Calculated properties

C22H16Cd3N30S6 (P-1) was studied in r2SCAN + spin-orbit coupling, where its SOC-induced valence-band spin splitting equals 0.00 meV, its valence-band linear Rashba/Dresselhaus spin-splitting coefficient equals 0.00 eV Å, its conduction band spin-splitting energy equals 0.00 meV and its spin-splitting parameter α of the conduction band equals 0.00 eV Å.